We ran PBE on ZnNiMn3O8 [Cm, No. 8] and found that its largest atom-resolved magnetic moment is 2.41 μB, its μ_0M_s is 0.61 T and its energy gain of the FM state over the most stable alternative spin configuration is -87 meV per magnetic atom.
When Ru2Cl3F5 [C2, No. 5] is calculated with r2SCAN+rVV10, the largest atom-resolved magnetic moment is 1.08 μB, the μ_0M_s is 0.24 T, the magnitude of the spin polarisation of the Fermi-level density of states is 100 % and the energy gain of the FM state over the most stable alternative spin configuration is 1 meV per magnetic atom.
When Bi2Fe2Al2O9 [Pbam] is calculated with r2SCAN+U, the largest atom-resolved magnetic moment is 3.97 μB, the μ_0M_s is 0.00 T and the energy gain of the FM state over the most stable alternative spin configuration is -15 meV per magnetic atom.
We ran r2SCAN on Lu2CoTcO6 [P2_1/m, No. 11] and found that its largest atom-resolved magnetic moment is 2.45 μB, its μ_0M_s is 0.00 T and its energy gain of the FM state over the most stable alternative spin configuration is -64 meV per magnetic atom.
We ran PBE on CrSbO4 [I41md] and found that its largest atom-resolved magnetic moment is 2.30 μB, its μ_0M_s is 0.00 T, its magnitude of the spin polarisation of the Fermi-level density of states is 0.0 % and its energy gain of the FM state over the most stable alternative spin configuration is -24 meV per magnetic atom.
We ran r2SCAN on Lu4MgCo2Cd2 [P2/m, No. 10] and found that its largest atom-resolved magnetic moment is 1.23 μB, its μ_0M_s is 0.09 T, its magnitude of the spin polarisation of the Fermi-level density of states is 4 % and its energy gain of the FM state over the most stable alternative spin configuration is 8 meV per magnetic atom.
We ran r2SCAN on CoPtBe2 [Fm-3m, No. 225] and found that its largest atom-resolved magnetic moment is 1.00 μB, its μ_0M_s is 0.00 T, its magnitude of the spin polarisation of the Fermi-level density of states is 0.0 % and its energy gain of the FM state over the most stable alternative spin configuration is -45 meV per magnetic atom.
When Cs3CoCl5 [I4/mcm, No. 140] is calculated with PBE, the largest atom-resolved magnetic moment is 2.37 μB, the μ_0M_s is 0.11 T and the energy gain of the FM state over the most stable alternative spin configuration is 0.0 meV per magnetic atom. Experiment gives it an ordered moment of 3.2 μB (tetragonal, for Co, neutron diffraction).
We ran r2SCAN on NaInCr4Te8 [F-43m, No. 216] and found that its largest atom-resolved magnetic moment is 3.21 μB, its μ_0M_s is 0.34 T and its energy gain of the FM state over the most stable alternative spin configuration is 7.8 meV per magnetic atom.
We ran r2SCAN on GdBeSi [I4_1md, No. 109] and found that its largest atom-resolved magnetic moment is 7.19 μB, its μ_0M_s is 1.65 T, its magnitude of the spin polarisation of the Fermi-level density of states is 45 % and its energy gain of the FM state over the most stable alternative spin configuration is 4 meV per magnetic atom.
We ran r2SCAN on USc2Hf2Pt5 [Cmcm, No. 63] and found that its largest atom-resolved magnetic moment is 1.99 μB, its μ_0M_s is 0.00 T, its magnitude of the spin polarisation of the Fermi-level density of states is 0.0 % and its energy gain of the FM state over the most stable alternative spin configuration is -140 meV per magnetic atom.
We ran r2SCAN+U on CaVF5 [C2/c, No. 15] and found that its largest atom-resolved magnetic moment is 1.51 μB, its μ_0M_s is 0.00 T and its energy gain of the FM state over the most stable alternative spin configuration is -3 meV per magnetic atom.